Calculated properties

Q: What does r2SCAN+rVV10 give for indium-germanium-arsenic-selenium glass (16 at.% In, 19 at.% Ge, 5 at.% As and 60 at.% Se) (remark: a learned potential made the glass; this method failed its lab check; its conductivities tend to be low)?
A: The Allen-Feldman thermal conductivity (600 K) is 0.179 W/(m K).

Q: What does r2SCAN+rVV10 give for amorphous C53H47 at 1.715 g/cm³ (remark: a learned potential made the glass; this method failed its lab check; its conductivities tend to be low)?
A: The Allen-Feldman thermal conductivity (100 K) is 0.323 W/(m K), the Allen-Feldman thermal conductivity (150 K) is 0.490 W/(m K), the Allen-Feldman thermal conductivity (200 K) is 0.628 W/(m K), the Allen-Feldman thermal conductivity (250 K) is 0.742 W/(m K), the Allen-Feldman thermal conductivity (400 K) is 0.976 W/(m K) and the Allen-Feldman thermal conductivity (500 K) is 1.07 W/(m K).